We ran DFT-r2SCAN on an O atom (bonded to 3 In and 1 Zn at 1.93 to 2.47 Å) in low-density amorphous InGaZnO4 (5.53 g/cm³) (no defects, quench #6) (remark: such values missed their lab check; a learned potential made the glass; the sign means little, as η is near 1) and found that its electric quadrupole coupling constant C_Q of the O-17 nucleus is 1.96 MHz and its EFG asymmetry parameter η is 0.90.